Calculated properties

La5NiAu2 (Pbam) was studied in r2SCAN, where its n(Au 5d) per atom summed over filled states equals 9.5 and its mean energy of the filled gold 5d states measured from the Fermi level equals -4.93 eV.
Sm2Pd2Pb (P4/mbm) was studied in r2SCAN, where its n(Sm 5d) per atom summed over filled states equals 2.1, its mean energy of the filled samarium 5d states measured from the Fermi level equals -2.47 eV, its n(Pd 4d) per atom summed over filled states equals 9.3, its mean energy of the filled palladium 4d states measured from the Fermi level equals -3.35 eV, its n(Pb 6s) per atom summed over filled states equals 1.6 and its mean energy of the filled lead 6s states measured from the Fermi level equals -8.89 eV.
Within r²SCAN+rVV10, 3R-NbS2 (R3m) is found to have a n(Nb 4d) per atom summed over filled states of 4.0, a n(S 3p) per atom summed over filled states of 4.4 and a band center ε_3p − E_VBM of occupied S states of -2.93 eV.
Zr6RuTe2 (P-62m) was studied in r2SCAN, where its n(Te 5p) per atom summed over filled states equals 4.2 and its mean energy of the filled tellurium 5p states measured from the Fermi level equals -5.12 eV.
Within r2SCAN, NbNiPd2 (Pmmn) is found to have a n(Nb 4d) per atom summed over filled states of 4.2, a mean energy of the filled niobium 4d states measured from the Fermi level of -3.00 eV, a n(Ni 3d) per atom summed over filled states of 8.8, a mean energy of the filled nickel 3d states measured from the Fermi level of -1.74 eV, a n(Pd 4d) per atom summed over filled states of 9.2 and a mean energy of the filled palladium 4d states measured from the Fermi level of -3.75 eV.
SrLa11 (P6/mmm) was studied in r2SCAN, where its n(La 5d) per atom summed over filled states equals 2.3, its mean energy of the filled lanthanum 5d states measured from the Fermi level equals -0.84 eV, its n(La 4f) per atom summed over filled states equals 0.1 and its mean energy of the filled lanthanum 4f states measured from the Fermi level equals -0.55 eV.
Within r²SCAN+U, Ba2NiUO6 (Fm-3m) is found to have a n(Ba 5p) per atom summed over filled states of 5.9, a band center ε_5p − E_VBM of occupied Ba states of -11.28 eV, a n(Ni 3d) per atom summed over filled states of 8.2, a band center ε_3d − E_VBM of occupied Ni states of -2.79 eV, a n(U 6d) per atom summed over filled states of 1.9 and a band center ε_6d − E_VBM of occupied U states of -3.57 eV.
Within r²SCAN+U+rVV10, TlZnCrCl6 (P312) is found to have a n(Tl 6s) per atom summed over filled states of 2.0, a band center ε_6s − E_VBM of occupied Tl states of -2.77 eV, a n(Tl 6p) per atom summed over filled states of 0.7, a n(Zn 3d) per atom summed over filled states of 10, a band center ε_3d − E_VBM of occupied Zn states of -5.33 eV and a n(Cr 3d) per atom summed over filled states of 4.4.